First-principles data

## Ga4HfSe6 in R-3m
r²SCAN+D4 results
rigidity modulus: 18 GPa
Young's modulus (Y): 45 GPa

## ReCuAl<sub>2</sub> in #119
r²SCAN results
rigidity modulus: 90 GPa
Young's modulus (Y): 233 GPa